DFT results

oxygen interstitial near the heterointerface of an amorphous HfO₂ film on amorphous InGa₃Zn₂O₈, 3.4 Å deep in the a-HfO₂ layer measured from interface 2, with bonds to 2 Hf and 1 O when charged +2, and to 3 Hf when charged -2 / DFT-r2SCAN (remark: one site in one model; the glass itself may hold the carrier; includes a wider rearrangement of the stack; the defect moves or rebonds away from this site; not converged with the cell's size; its depth differs with its charge; the same calculation in HSE06 missed its lab check) / E(+1/-2) − EV, with EV of amorphous InGa₃Zn₂O₈: 0.52 eV
N_O defect near the interface between amorphous Al₂O₃ and the amorphous InGa₃Zn₂O₈ beneath it, 2.5 Å from interface 1 in a-InGa₃Zn₂O₈, coordinated by 2 Ga and 2 Zn / HISS (remark: one site in one model; a metastable level in HSE06; includes a wider rearrangement of the stack; the same calculation in HSE06 missed its lab check) / E(+1/0) − EV, with EV of amorphous InGa₃Zn₂O₈: 2.39 eV